Computed values

crystal  symmetry  system  method  remark  highest zone-center phonon [cm⁻¹]
monoclinic NaLiZrSe3  C2/m  -  PET-MAD-S 1.6 (machine-learned potential)  without LO-TO splitting  281
2H-TaSe2  P63/mmc  -  rev-vdW-DF2  without LO-TO splitting  258
anti-rutile Ti2N  -  -  hybrid DFT (HSE06)  without LO-TO splitting  661
monoclinic RbK2TlCl4  P2/m  -  SevenNet-l3i5 (machine-learned potential)  without LO-TO splitting  143
rhombohedral CdCN2  R-3m  +4.5% shear strain between [0001] and [11-20]  DFT (PBEsol)  without LO-TO splitting  2050
tetragonal In2AlP2As  I-4m2  -  PET-OMAD-S (machine-learned potential)  without LO-TO splitting  393
monoclinic La2Ti2O7  C2/m  -  PET-OMAD-S (machine-learned potential)  doubtful: it relaxed to a cell whose proportions differ from the given one's by over 8%; without LO-TO splitting  819
trigonal TiPtS2Se2  P-3m1  -  rVV10  without LO-TO splitting  318
tetragonal SrMg2H6  P4/mmm  at 4 GPa  DFT (PBEsol)  without LO-TO splitting  1927
Ba4CaSe5  R-3m  on the lattice of Ba4CaTe5  DFT (r2SCAN)  without LO-TO splitting  177
orthorhombic Cd2GaPN4  Pmn21  -  PET-OMat-S (machine-learned potential)  without LO-TO splitting  889
trigonal Ga4N3As  P3m1  -1.5% uniaxial strain along [1-100]  PET-MAD-S 1.6 (machine-learned potential)  without LO-TO splitting  661
tetragonal Mn2AlPb  I4mm  -  DFT (PBEsol)  doubtful: differences from other cells or methods may come from unequal k-meshes, smearings or other settings; without LO-TO splitting  380
orthorhombic HfSnO4  Cmmm  at 5 GPa  PET-MAD-S 1.6+D3(BJ) (machine-learned potential)  without LO-TO splitting  813
rhombohedral ScAs3S6  R3m  -  r²SCAN+D3(BJ)  without LO-TO splitting  381
In2Au4AsBi  Fmmm  on the lattice of In2Au4SbBi  DFT (PBEsol)  without LO-TO splitting  129
LiTlMoF6  P312  -  DFT (PBEsol)  without LO-TO splitting  579
tetragonal PbSe2  I4/mcm  -0.75% biaxial strain in the (001) plane  DFT (r2SCAN)  without LO-TO splitting  273
tetragonal Mo3In  P4/mmm  -  DFT (PBEsol)  without LO-TO splitting  269
orthorhombic MgHgTe2  Pmn21  at 1 GPa  DFT (r2SCAN)  without LO-TO splitting  272
rhombohedral Ga7P5Sb2  R3m  on the lattice of In7P5Sb2  DFT (r2SCAN)  without LO-TO splitting  285
orthorhombic Si2CN4  Aea2  -1.2% uniaxial strain along [100]  HISS  without LO-TO splitting  2395
cubic RuAu3  Pm-3m  on the lattice of RuPt3  hybrid DFT (HSE06)  without LO-TO splitting  227
monoclinic Zn5S2SeTe2  Cm  -  DFT (PBEsol)  without LO-TO splitting  308
tetragonal Sc2FeCuCo4C2  I4/mmm  at 4 GPa  hybrid DFT (HSE06)  without LO-TO splitting  758
tetragonal GaNbO4  I-4  on the lattice of GaVO4  DFT (PBEsol)  without LO-TO splitting  960
orthorhombic Ra3SrS4  Cmmm  -  PET-MAD-S 1.6 (machine-learned potential)  without LO-TO splitting  250
tetragonal KNa3S2  P-4m2  -  PET-OMat-S (machine-learned potential)  without LO-TO splitting  213
cubic Ba2ZrTiSe6  Fm-3m  -  MACE-MPA-0 (machine-learned potential)  without LO-TO splitting  246
orthorhombic Cl3F  Cmc21  -  HSE06+D3  without LO-TO splitting  719
BaCa2S3  Immm  -  DFT (PBEsol)  without LO-TO splitting  309
orthorhombic Ti2AgAl3  Cmmm  -  EAM (force field)  doubtful: it relaxed to a cell whose proportions differ from the given one's by over 8%; without LO-TO splitting  272